{"formula": "beta-silicon nitride", "sg": "No. 176", "case": "interstitial C atom, charge +3, spin 1/2, about Cs symmetry, nucleus: N with 3 Si at 1.72 to 1.75 Å, 2.61 Å from the atom with the most spin", "xc": "HSE06", "isotropic ¹⁴N hyperfine coupling a [MHz]": 4.18, "axial ¹⁴N hyperfine coupling b (A∥ = a + 2b) [MHz]": 1.15, "quadrupole coupling eQVzz/h of ¹⁴N [MHz]": -2.22, "field-gradient asymmetry η": 0.23, "net spin on the atom (in its Voronoi cell) [electrons]": 0.021, "net s spin on the atom (in its PAW sphere) [electrons]": 0.002}